Q: What does r2SCAN meta-GGA give for ScPd4As2 in P42/mnm?
A: The density of states within about 0.4 eV of the Fermi energy is 0.554 states/eV per atom.